First-principles data

Formula, Space group, System, Theory, Remark, Result, experiment
Ga4Al2N3P3, P3m1, "under biaxial strain of +2% in the (0001) plane, other dimensions fixed", PBE+D3(BJ), -, calculated band gap Eg 0.00 eV, -
InBAsSb, Pmm2, -, DFT-PBEsol, -, cell volume per atom 22.6 Å³ per atom, -
La5N4Sb, C2/m, "under biaxial strain of -1.5% in the (010) plane, other dimensions fixed", DFT-PBEsol, -, mean nearest-neighbour distance 2.527 Å; shortest N nearest-neighbour distance 2.379 Å; first-shell N bond distance (max.) 2.701 Å, -
rock-salt columbium carbide, -, (001)-plane biaxial strain: +0.8%, SevenNet-0 (machine-learned potential), without LO-TO splitting, highest Γ-point phonon frequency 402 1/cm, "unstrained NbC (Fm-3m): zone-centre TO phonon = 17 THz (zone-centre optical mode, TO and LO not distinguished)"
Ti4RuNi3Si4, Pm, -, MACE-MPA-0 (machine-learned potential), without LO-TO splitting, highest Γ-point phonon frequency 379 1/cm, -
MgCd2HgTe4, Pm, -, SevenNet-0+D3(BJ) (machine-learned potential), -, lowest zone-center optical phonon frequency (negative if imaginary) 20.59 1/cm, -
NiAs-type PtSb, P63/mmc, "+2% biaxial strain in the (11-20) plane, other dimensions held", PET-OMAD-S (machine-learned potential), -, lowest zone-center optical phonon frequency (negative if imaginary) 42.56 1/cm, -
Li2PbSn, P4/mmm, uniaxially strained by +3% along [110], DFT-PBEsol, "doubtful: the k-mesh, or the interpolation on it, may be too coarse", electronic density of states near the Fermi level (within about 0.2 eV) 0.389 states/eV per atom; average vF 9.986 10⁵ m/s, -